[DFT-r2SCAN] Hf2Ti3TaN6 (space group Cm): ΔEf = -1.77 eV per atom
[RPBE] Al₃NiN (space group Pm3̄m, No. 221): ΔEf = -0.14 eV per atom
[vdW-DF-C09] In₂GaTe₄ (space group P3m1, No. 156): ΔEf = -0.21 eV per atom
[PW91] Sc₂InN₃ (space group P3̄m1, No. 164): ΔEf = -1.40 eV per atom